Calculated properties

CoTiBa4O8 (space group Cmmm) by HSE06 => maximum local spin moment 1.012 μ_B
NbTbBa2O6(1 0 0) surface (space group I4/m), thickness t = 8.9 Å by PBEsol => maximum local spin moment 5.791 μ_B
3R-silver indium oxide, Rh_Ag, 1 out of 7 by HSE06 (remark: doubtful: differences from other cells or methods may come from unequal k-meshes, smearings or other settings) => maximum local spin moment 1.493 μ_B
AgCrTiS4 (space group P2/m) by LDA => maximum local spin moment 2.873 μ_B
CdVTaBr6 (space group Cm) by MGGAC => maximum local spin moment 2.211 μ_B
CsHSe (space group R3m), neutral H_i, cell size N_atoms = 36 by r2SCAN+D3(BJ) (remark: doubtful: differences from other cells or methods may come from unequal k-meshes, smearings or other settings) => maximum local spin moment 0.630 μ_B
Os2PuSi2(1 0 0) surface (space group I4/mmm), thickness t = 4.1 Å by r2SCAN (remark: doubtful: the result may have an error that comes from the set-up or the analysis) => maximum local spin moment 4.738 μ_B
Sr2PbO4-type manganese(II) orthogermanate by HSE06 (remark: not the ground state) => maximum local spin moment 4.404 μ_B
TiNaCs2Cl6(1 1 0) surface (space group Fm-3m), thickness t = 7.3 Å by PBEsol => maximum local spin moment 0.813 μ_B
Fe2Cs2IBr5 (space group Cm) by SCAN+rVV10 => maximum local spin moment 3.434 μ_B
MoMgF6 (space group C2/m), isolated sheet, 2L by vdW-DF-C09 => maximum local spin moment 1.584 μ_B
Te4O9 (space group R-3), Sb_Te (6-fold site), 1 out of 8 by r2SCAN => maximum local spin moment 0.063 μ_B
CrLiSe2 (space group R-3m) by OFR2 => maximum local spin moment 3.049 μ_B
NdOBr (space group P4/nmm), (100) surface, 4.0 Å film by MVS => maximum local spin moment 2.911 μ_B
NpNaCO5(1 0 0) surface (space group Pmn2_1), thickness t = 4.9 Å by r2SCAN => maximum local spin moment 1.490 μ_B
L12 PtFe3 (space group Pm-3m) by HSE12 => maximum local spin moment 3.307 μ_B; vs experimental value: ordered moment 2.7 μB (ordered fcc, for Fe)
Ni2SrF6(11-20) surface (space group P-31m), thickness t = 7.8 Å by r2SCAN+rVV10 => maximum local spin moment 1.756 μ_B
VMg4O5(0 0 1) surface (space group I4/m), thickness t = 6.4 Å by r2SCAN (remark: not the ground state) => maximum local spin moment 2.393 μ_B
CrGe2F6 (space group P-1), sheet, 1 layer by r2SCAN+rVV10 => maximum local spin moment 3.325 μ_B
HfMnMgSe4 (space group Imma) by r2SCAN+rVV10 => maximum local spin moment 4.500 μ_B
Mg3MnO4 (space group I4/mmm), (100) surface, 10.6 Å film by r2SCAN+rVV10 (remark: not the ground state) => maximum local spin moment 4.335 μ_B
NbVO4(1 1 0) surface (space group C2/m), thickness t = 11.0 Å by r2SCAN => maximum local spin moment 1.561 μ_B
LiH3NI (space group P2_1), neutral V_H (site 1 of 3), cell size N_atoms = 24 by PBE0 (remark: doubtful: differences from other cells or methods may come from unequal k-meshes, smearings or other settings) => maximum local spin moment 0.641 μ_B
CaMnF6 (space group C2/m), (100) surface, 11.7 Å film by PBEsol => maximum local spin moment 2.476 μ_B
CrRbSe2(11-20) surface (space group R3m), thickness t = 5.7 Å by r2SCAN (remark: doubtful: the cell's symmetry or starting geometry may have kept it from a lower structure) => maximum local spin moment 3.334 μ_B
MnSe2O5 (space group C2/c), (001) surface, 5.1 Å film by PBEsol => maximum local spin moment 4.177 μ_B
dicobalt diphosphate (Co2P2O7) (space group P2_1/c), (0 1 0)-oriented surface, thickness t = 14.5 Å by PBEsol (remark: not the ground state) => maximum local spin moment 2.548 μ_B
FeAgRb2F6 (space group Fm-3m) by PBEsol+SOC (remark: not the ground state) => maximum local spin moment 4.093 μ_B, largest magnitude of the atomic orbital moment μ_L 0.012 μ_B
TiSr6O8 (space group Fm-3m), K_Sr, 1 out of 12 by vdW-DF-cx => maximum local spin moment 0.152 μ_B
wolframite-type scandium orthotantalate, Se_Sc, 1 out of 4 by PBEsol (remark: doubtful: the result may have an error that comes from the set-up or the analysis) => maximum local spin moment 0.259 μ_B
MnPt2Se6, sheet by mBEEF => maximum local spin moment 3.412 μ_B
HgMnCa4O6 (space group C2/m) by r2SCAN50 => maximum local spin moment 4.645 μ_B